{"formula": "ZrTi2Fe2Cu", "sg": "I4mm", "xc": "EAM (force field)", "compression modulus [GPa]": 139}